Calculated properties

At the TASK level, BaGe7P12 (R-3) shows a m_h* (harmonic average over directions) of 0.501 m₀. At the WC level, CaSrS2O8 (R-3, no. 148) (+1.6% uniaxial strain along [0001], other dimensions held) shows a m_h* (harmonic average over directions) of 2.728 m₀. At the PBEsol level, AuCdF5 (P-1, no. 2) (-0.75% biaxial strain in the (001) plane) shows a m_h* (harmonic average over directions) of 1.949 m₀, a strain energy E_s of 0.378 meV per atom and a mean in-plane stress σ_∥ (positive = tensile) of -0.489 GPa. At the r2SCAN level, ScKS2 (P63/mmc, no. 194) shows a m_h* (harmonic average over directions) of 0.602 m₀. According to WC, α-silver gallium oxide (remark: doubtful) has a m_h* (harmonic average over directions) of 0.656 m₀. At the HSE06 level, KClF6 (R-3m, no. 166) (-0.8% biaxial strain in the (11-20) plane) (remark: doubtful) shows a m_h* (harmonic average over directions) of 4.421 m₀. According to GLLB-SC, HfO2 (hafnia) (Pbcn, no. 60) (-1.5% uniaxial strain along [001]) (remark: doubtful) has a m_h* (harmonic average over directions) of 2.829 m₀. According to r2SCAN, ordered Mg0.2Hg0.8S (P63mc, no. 186) (remark: doubtful: the gap is so narrow that the bands may be inverted) has a m_h* (harmonic average over directions) of 0.222 m₀.